Simulation summary

According to PBE+U, tetragonal Eu2Co3Ga10 intermetallic (P4/mbm) has a heat of formation of -0.28 eV per atom.
According to r2SCAN, cubic distrontium silicide (Fm-3m) has a ρ of 3.039 g/cm3, an average distance from each atom to its closest neighbor of 3.304 angstrom, a lattice parameter a of 7.631 angstrom and a mean bond length between the Sr site and its 4 nearest neighbours of 3.304 angstrom.